| crystal | theory | shortest adsorbate-surface Ru-Ru bond length [Å] | Ru-F bond length of the adsorbed species [Å] |
|---|---|---|---|
| adsorbed RuF on Ru(0001) | rev-vdW-DF2 | 2.39 | 1.87 |